Computed values

| Formula | Symmetry | Functional | Energy relative to the P4/nmm order with 17% unlike pairs [meV/atom] |
|---|---|---|---|
| tetragonal IrCo | #99 | PET-OMat-S (machine-learned potential) | -1.902 |